Formula	Space group	Functional	Formation energy [eV/atom]
CsWSO6	P312	r2SCAN	-1.60